Simulation summary

According to r²SCAN+rVV10, the (100) surface of Cs6Pb5InBr18 (P21) has a specific surface energy of 0.26 J/m2.
At the r2SCAN level, NaPt4CdB2 (I-42m) shows a cell volume per atom of 18.7 Å3/atom.
According to r2SCAN, the (01-11) face of Pt2Al3 (#164) has a specific surface energy of 1.34 J/m2.
According to r2SCAN, the (100) face of tetrapalladium sulfide (#114) has a vacuum work function of 5.11 eV.
At the r2SCAN level, cubic tin tungstate shows a hole self-trapping energy of 0.94 eV and a self-trapped hole (STH) level above Ev of 2.56 eV.
At the r2SCAN level, the (20-21) face of MnRhP (#189) shows a vacuum work function of 4.47 eV.
According to r²SCAN+U, Fe2Mo3O12 (P21/c) has a rigidity modulus of 27 GPa and a tensile modulus of 56 GPa.
According to DD-RSH-CAM with spin-orbit coupling, BeGeN2 (Pmc21) has a computed DD-RSH-CAM minimum direct gap minus fundamental gap of 0.00 eV.
According to r2SCAN, the (131) face of ZrSn2 (#63) has a specific surface energy of 0.88 J/m2.
According to r2SCAN, Ti2CN (#129) has a cell volume per atom of 9.8 Å3/atom.
At the r²SCAN+U level, SrMgO2 (P4/mmm) shows a cell volume per atom of 13.9 Å3/atom.
At the r2SCAN level, LiZnGaAs2 (P-4m2) shows a K0 of 64 GPa.